PBEsol predicts that Ni8AgSn3 [P-6m2] has a D<sub>calc</sub> of 9.750 g/cm3, an average nearest-neighbour interatomic distance of 2.476 Å, an a of 4.224 Å, a lattice constant c of 10.29 Å and an average of the 11 shortest interatomic distances from the Sn site of 2.640 Å.